DFT results

AuAlSe2 [R-3m] by AM05 -> mean electron effective mass 0.14 electron masses
Ta2NiIrPt2Zn2 [C222], +1.6% isotropic strain within the (001) plane by DFT-PBEsol -> lowest optical phonon at the zone centre (negative if imaginary) 61.87 cm⁻¹